According to r2SCAN, CuAuAl (No. 12) has a CIELAB lightness of 86, a CIELAB a* of 2, a b* (CIELAB color) of 12 and a chroma C* of 12.

At the r2SCAN level, TaNb₁₄Pt (No. 65) shows a CIELAB lightness of 83, a CIELAB a* of 1, a b* (CIELAB color) of 5 and a chroma C* of 5.

According to r2SCAN, ScZrAs₂ (No. 141) has a CIELAB lightness of 67, a CIELAB a* of -1, a b* (CIELAB color) of -4 and a chroma C* of 4.

According to r2SCAN, Sc2Mg3Ag2 (C2/m) has a CIELAB lightness of 79, a CIELAB a* of 2, a b* (CIELAB color) of 6 and a chroma C* of 6.